HSE06 predicts that ordered ScHf0.5Zr1.5Al3 in Imm2 (Imm2 chemical order, 67% hetero-pairs) (remark: doubtful: it includes the strain energy of another functional's geometry) has an energy per atom referenced to the Imm2-ordered phase with 33% unlike pairs of -8.092 meV/atom.